Task: estimate the LC-ωPBE-D3(BJ)/SMD//B3LYP-D4 result for the aqueous cleavage of the Cd-S bond of Cd(OH)(H2O)2-SH (a cluster model of CdS) by HCl (3 further explicit waters, etchant at 1 mol/L, its parts already together, a path on which the metal first binds the new group) (remark: this method missed its lab check; the metal has fewer neighbors than in many solids, so may react far more easily than its film; the metal may hold too few waters; ωB97M-V's barriers on metals are below measured ones).
Answer: free energy of activation ΔG_act (25 °C, max. rise from reactants or any prior minimum) 60.6 kJ mol⁻¹ and per-bond log10 TST rate (rate in s⁻¹) for 1 M preassociated etchant at T = 25 °C 2.2

Q: What does ωB97M-V/SMD//B3LYP-D4 give for the aqueous cleavage of the Si-O bond of Si-OH at a bridgehead of the cage Si(OSiH2O)3SiH (a cluster model of SiO2) by water (helped by H3PO4) (extra explicit waters: 3, etchant: 1 M, mechanism: associative, path: alternative to the lowest found) (remark: this method missed its lab check)?
A: The free energy of activation ΔG_act (25 °C, max. rise from reactants or any prior minimum) is 84.3 kJ mol⁻¹.

Q: What does PBE0-D3(BJ)/SMD//B3LYP-D4 give for the aqueous cleavage of the Ge-Ge bond of Ge(OGeH3)(GeH3)2-GeH3 (a cluster model of germanium under its native oxide) by HF2⁻ (extra explicit waters: 3, etchant: 1 M, mechanism: associative, path: alternative to the lowest found) (remark: this method missed its lab check; rough, as a constrained structure stands in for a saddle; ωB97M-V's barriers for Ge and SiGe are far above those from measured etch rates)?
A: The free energy of activation ΔG_act (25 °C, max. rise from reactants or any prior minimum) is 137.2 kJ mol⁻¹.

Q: What does PBE0-D3(BJ)/SMD//B3LYP-D4 give for the breaking of the Al-N bond in a cluster model of AlN, Al(OH)2(H2O)-NHAl(OH)2(H2O), on reaction with HBr in the aqueous phase (extra explicit H2O: 3, etchant: 1 M and preassociated, path: direct, adduct-free, not the lowest found) (remark: this method missed its lab check; the metal has fewer neighbors than in many solids, so may react far more easily than its film; the metal may hold too few waters; ωB97M-V's barriers on metals are below measured ones; forms with a further bridge, which can be much lower, were left out)?
A: The free energy of activation ΔG_act (25 °C, max. rise from reactants or any prior minimum) is 69.1 kJ mol⁻¹.

Q: What does LC-ωPBE-D3(BJ)/SMD//B3LYP-D4 give for the aqueous cleavage of the Si-Sb bond of SiH2(OH)-SbH2 (a cluster model of antimony-doped silicon) by OH⁻ with N(CH3)4⁺ (3 further explicit waters, etchant at 1 mol/L, its parts already together, direct path with no adduct) (remark: this method missed its lab check)?
A: The free energy of activation ΔG_act (25 °C, max. rise from reactants or any prior minimum) is 56.9 kJ mol⁻¹ and the per-bond log10 TST rate (rate in s⁻¹) for 1 M preassociated etchant at T = 25 °C is 2.8.

Q: What does r2SCAN-D4/SMD//B3LYP-D4 give for aqueous-phase Si–Cl bond cleavage by H2O in a Si(SiH3)3–Cl cluster representing silicon after halogen etching (associative route in pure H₂O, 4 explicit waters in addition to the reactants) (remark: this method missed its lab check)?
A: The free energy of activation ΔG_act (25 °C, max. rise from reactants or any prior minimum) is 31.9 kJ mol⁻¹ and the decadic logarithm of the Eyring–Polanyi rate per bond in s⁻¹ at 25 °C in neat water is 7.2.

Task: estimate the PBE0-D3(BJ)/SMD//B3LYP-D4 result for the Si(OH)2F-GeH3 + CH3C(O)OOH reaction in water (Si-Ge bond oxidation, cluster model of SiGe) (stepwise oxidative pathway, 1 M etchant, 3 added explicit waters) (remark: this method missed its lab check; ωB97M-V's barriers for Ge and SiGe are far above those from measured etch rates).
Answer: free energy of activation ΔG_act (25 °C, max. rise from reactants or any prior minimum) 54.6 kJ mol⁻¹ and log10 of the per-bond transition state theory rate in s⁻¹ at 25 °C in 1 M etchant 3.2

Task: estimate the LC-ωPBE-D3(BJ)/SMD//B3LYP-D4 result for F⁻(aq) cleavage of Si-O in Si(CH2NH2)(OH)2-OSiH3, a model cluster for a low-k film or a monolayer of silane (associative attack at 1 molar etchant, with 3 more water molecules included explicitly) (remark: this method missed its lab check).
Answer: free energy of activation ΔG_act (25 °C, max. rise from reactants or any prior minimum) 66.4 kJ mol⁻¹ and log10 of the per-bond transition state theory rate in s⁻¹ at 25 °C in 1 M etchant 1.2

Q: What does ωB97M-V/C-PCM//B3LYP-D4 give for the aqueous SiH(SiH3)(OH)-SiH3 + H2O reaction assisted by NH3 (Si–Si cleavage in a cluster model of silicon) (associative attack at 1 molar etchant, with 3 more water molecules included explicitly) (remark: this method missed its lab check)?
A: The free energy of activation ΔG_act (25 °C, max. rise from reactants or any prior minimum) is 52.4 kJ mol⁻¹ and the log10 of the per-bond transition state theory rate in s⁻¹ at 25 °C in 1 M etchant is 3.6.

Task: estimate the LC-ωPBE-D3(BJ)/SMD//B3LYP-D4 result for N(CH3)4⁺-assisted Si–N cleavage by aqueous OH⁻ in the Si(CH3)(NH2)2-NHSiH3 model of SiCN (associative mechanism, 3 additional explicit waters, preformed etchant complex at 1 mol/L) (remark: this method missed its lab check; ωB97M-V's Si-N barriers are far below those from measured etch rates).
Answer: free energy of activation ΔG_act (25 °C, max. rise from reactants or any prior minimum) 74.1 kJ mol⁻¹ and per-bond log10 TST rate (rate in s⁻¹) for 1 M preassociated etchant at T = 25 °C -0.2

Task: estimate the PBE0-D3(BJ)/SMD//B3LYP-D4 result for the aqueous oxidation of the Si-H bond of SiF3-H by H2SO5 (3 further explicit waters, etchant at 1 mol/L, its parts already together, multistep oxidation) (remark: this method missed its lab check).
Answer: free energy of activation ΔG_act (25 °C, max. rise from reactants or any prior minimum) 83.3 kJ mol⁻¹ and per-bond log10 TST rate (rate in s⁻¹) for 1 M preassociated etchant at T = 25 °C -1.8

Q: What does LC-ωPBE-D3(BJ)/SMD//B3LYP-D4 give for the aqueous cleavage of the Zr-O bond of ZrF3-OSi(OH)3 (a cluster model of a silicate of Zr) by water (3 further explicit waters, in pure water, hydrolysis) (remark: this method missed its lab check; the metal has fewer neighbors than in many solids, so may react far more easily than its film; the metal may hold too few waters; ωB97M-V's barriers on metals are below measured ones; forms with a further bridge, which can be much lower, were left out)?
A: The free energy of activation ΔG_act (25 °C, max. rise from reactants or any prior minimum) is 56.6 kJ mol⁻¹ and the decadic logarithm of the Eyring–Polanyi rate per bond in s⁻¹ at 25 °C in neat water is 2.9.

Q: What does r2SCAN-D4/SMD//B3LYP-D4 give for the aqueous SiF3-C(SiH3)3 + HF2⁻ reaction (Si-C bond broken, SiC or SiCO cluster model) (associative attack at 1 molar etchant, with 3 more water molecules included explicitly) (remark: this method missed its lab check; rough, as its top isn't a saddle)?
A: The free energy of activation ΔG_act (25 °C, max. rise from reactants or any prior minimum) is 73.4 kJ mol⁻¹ and the log10 of the per-bond transition state theory rate in s⁻¹ at 25 °C in 1 M etchant is -0.1.

Task: estimate the LC-ωPBE-D3(BJ)/SMD//B3LYP-D4 result for the aqueous cleavage of the Si-Si bond of SiH(SiH3)F-SiH3 (a cluster model of silicon) by acid hydrolysis with H3O⁺ (3 further explicit waters, etchant at 1 mol/L, associative path) (remark: this method missed its lab check; probably too high, as the hydronium must stay beside the bond).
Answer: free energy of activation ΔG_act (25 °C, max. rise from reactants or any prior minimum) 167.7 kJ mol⁻¹ and log10 of the per-bond transition state theory rate in s⁻¹ at 25 °C in 1 M etchant -16.6

Task: estimate the r2SCAN-D4/SMD//B3LYP-D4 result for F⁻ attack on an In(OH)2(H2O)-NHIn(OH)2(H2O) cluster representing InN with In–N bond rupture in aqueous medium (3 additional explicit H₂O, etchant at 1 mol L⁻¹, path starting with binding of the new group at the metal center) (remark: this method missed its lab check; the metal has fewer neighbors than in many solids, so may react far more easily than its film; the metal may hold too few waters; ωB97M-V's barriers on metals are below measured ones; forms with a further bridge, which can be much lower, were left out).
Answer: free energy of activation ΔG_act (25 °C, max. rise from reactants or any prior minimum) 60.8 kJ mol⁻¹ and log10 of the per-bond transition state theory rate in s⁻¹ at 25 °C in 1 M etchant 2.1

Q: What does ωB97M-V/SMD//B3LYP-D4 give for the Si–O scission in SiF3–OAl(OH)3⁻ by HF in aqueous solution (cluster model for Al-bearing silicate) (extra explicit waters: 3, etchant: 1 M, mechanism: associative, path: alternative to the lowest found) (remark: this method missed its lab check; the metal has fewer neighbors than in many solids, so may react far more easily than its film; the metal may hold too few waters; forms with a further bridge, which can be much lower, were left out)?
A: The free energy of activation ΔG_act (25 °C, max. rise from reactants or any prior minimum) is 35.0 kJ mol⁻¹.